trigonal CrTiHfN3 (P3m1), neutral titanium-site vacancy, 24-atom cell by M06-SX (remark: not the ground state) → net μ_spin per cell 10 μ_B, maximum local spin moment 2.939 μ_B
monoclinic NaBiHf2O6 (C2/m), chlorine-on-oxygen substitution (2-fold site), 1 in 18 by DFT (PBEsol) → net μ_spin per cell 1 μ_B, maximum local spin moment 0.164 μ_B
bixbyite yttrium sesquioxide, palladium-on-yttrium substitution (site 1 of 2), 1 in 16 by r2SCAN meta-GGA → net μ_spin per cell 1 μ_B, maximum local spin moment 0.574 μ_B
tetragonal lead(II) titanate, rhodium-on-lead substitution, 1 in 8 by WC → net μ_spin per cell 1 μ_B, maximum local spin moment 0.720 μ_B
rhombohedral GeAs2Te4 (R-3m), vanadium-on-germanium substitution, 1 in 4 by rVV10 → net μ_spin per cell 3 μ_B, maximum local spin moment 2.506 μ_B
SrB4O7 (Pmn21), N substituting for O (site 3 of 4), 1 in 28 by DFT (PBEsol) (remark: doubtful: the cell isn't fully relaxed) → net μ_spin per cell 1 μ_B, maximum local spin moment 0.449 μ_B
tetragonal strontium hafnium oxide, cobalt-on-hafnium substitution, 1 in 6 by DFT (PBEsol) → net μ_spin per cell 1 μ_B, maximum local spin moment 0.730 μ_B
α-strontium metasilicate, indium-on-strontium substitution (site 2 of 2), 1 in 6 by r2SCAN+D3(BJ)-ATM → net μ_spin per cell 1 μ_B, maximum local spin moment 0.229 μ_B
8H-zinc monosulfide, ruthenium-on-zinc substitution (site 2 of 4), 1 in 24 by r2SCAN meta-GGA → net μ_spin per cell 2 μ_B, maximum local spin moment 1.310 μ_B
trigonal In2GaAl3As6 (P31m), neutral antisite aluminum on the arsenic sublattice (next to 1 Al, 1 Ga and 2 In), 36-atom cell by HSE06 hybrid DFT (remark: doubtful) → net μ_spin per cell 0.500 μ_B, maximum local spin moment 0.069 μ_B
monoclinic Mg2CdZn2O5 (C2), neutral zinc-site vacancy, 30-atom cell by DFT-LDA → net μ_spin per cell 1.999 μ_B, maximum local spin moment 0.268 μ_B
dinickel orthosilicate spinel, palladium-on-nickel substitution, 1 in 8 by r2SCAN+rVV10 (remark: doubtful) → net μ_spin per cell 16 μ_B
rhombohedral YInSe3 (R3c), neutral yttrium-site vacancy, 30-atom cell by SCAN → net μ_spin per cell 1 μ_B, maximum local spin moment 0.217 μ_B
monoclinic Ge2OF4 (Cc), neutral fluorine-site vacancy (site 1 of 4), 28-atom cell by DFT-LDA → net μ_spin per cell 1 μ_B
M'-type lutetium orthotantalate, palladium-on-lutetium substitution, 1 in 4 by DFT (PBEsol) → net μ_spin per cell 1 μ_B, maximum local spin moment 0.510 μ_B
trigonal GaAlN2 (P3m1), silicon-on-nitrogen substitution (site 7 of 8), 4.17% Si by optB88-vdW (remark: doubtful: the moment doesn't fit the electron count, so bands are partly filled on this k-mesh) → net μ_spin per cell 0.750 μ_B, maximum local spin moment 0.235 μ_B